First-principles data

We ran PBEsol+DMFT on Cu2InMnSe4 (I-42m) and found that its highest long-lived on-site d-electron moment in the paramagnetic (PM) phase is 4.345 μB and its maximum equal-time d-shell moment is 4.409 μB.